Calculated properties

Sb on Se's site in PtSnSe (Pca21) (in the growth that favours it most) was studied in r2SCAN with HSE06 band edges, where its formation energy with Fermi level in mid gap equals 0.79 eV. Within r2SCAN with HSE06 band edges, V_O in Sr2O(CN2) (No. 166) (Δμ at the growth limit of lowest defect ΔHf) (remark: further charges may be stable) is found to have a formation energy with Fermi level in mid gap of 0.06 eV. Mg_Cu in CaCu2S2 (No. 164) (Δμ at the growth limit of lowest defect ΔHf) was studied in r2SCAN with HSE06 band edges, where its formation energy with Fermi level in mid gap equals 1.56 eV. P on Si's site in LiSi2N3 (Cmc21) (in the growth that favours it most) was studied in r2SCAN with HSE06 band edges (remark: further charges may be stable), where its formation energy with Fermi level in mid gap equals 1.12 eV. F_O in SrSiO3 (No. 2) (Wyckoff position 2i (0.13, 0.6, 0.06), at the chemical potential limit that most favours the defect) was studied in r2SCAN with HSE06 band edges, where its formation energy with Fermi level in mid gap equals 0.03 eV. Within r2SCAN+rVV10 with HSE06 band edges, V_I in Ca8AsP3I4 (No. 166) (Wyckoff 9d, x = 0.5, y = 0, z = 0.5, optimal growth conditions for forming this defect) is found to have a formation energy with Fermi level in mid gap of 0.60 eV. H_i in Ba3Te2O9 (No. 194) (Δμ at the growth limit of lowest defect ΔHf) was studied in r2SCAN with HSE06 band edges, where its formation energy with Fermi level in mid gap equals 0.32 eV. Within r2SCAN+rVV10 with HSE06 band edges, V_Sb in Sb2Se3 (No. 12) (Wyckoff position 4i (0.11, 0, 0.45), at the chemical potential limit that most favours the defect) is found to have a formation energy with Fermi level in mid gap of 0.20 eV. Within r2SCAN with HSE06 band edges, La on Sr's site in SrLa2O4 (Fd-3m) (in the growth that favours it most) (remark: further charges may be stable) is found to have a formation energy with Fermi level in mid gap of -1.56 eV. V_Br in RbAuBr4 (No. 14) (position 4e, fractional coordinates 0.46, 0.7, 0.33, with the crystal's decomposition phases as atomic reservoirs) was studied in r2SCAN+rVV10 with HSE06 band edges, where its formation energy with Fermi level in mid gap equals 1.01 eV. V_Ti in Bi2Ti4O11 (No. 12) (Wyckoff position 4i (0.12, 0, 0.53), at the chemical potential limit that most favours the defect) was studied in r2SCAN with HSE06 band edges (remark: By its imaginary polar vibration the perfect crystal would distort at 0 K, and these numbers are for the undistorted form), where its formation energy with Fermi level in mid gap equals 2.41 eV. As on Ga's site in CuAu-I ordered InGaAs2 (P-4m2) (in the growth that favours it most) was studied in r2SCAN+rVV10 with HSE06 band edges, where its formation energy with Fermi level in mid gap equals 1.16 eV.